Q: What does hybrid DFT (HSE06) give for TlSbSe2 [P21/m]?
A: The theoretical band gap is 1.02 eV.
Experimentally, TlSbSe2 (monoclinic, P21) has a band gap of 0.82 eV (single crystal).